crystal, symmetry, functional, DOS at EF with SOC [per eV per atom]
C2GaHf4Sn, "P-6m2, no. 187", DFT (r2SCAN), 0.27